Task: estimate the RPBE result for Cl substituting for Co at the Σ9 (221)[1-10] symmetric tilt grain boundary in fluorite CoSi2 (GB solute coverage = 0.79 atoms nm⁻²) (remark: not checked against measurements).
Answer: segregation energy relative to the equivalent site in bulk CoSi2 (negative if bound), most stable site -0.21 eV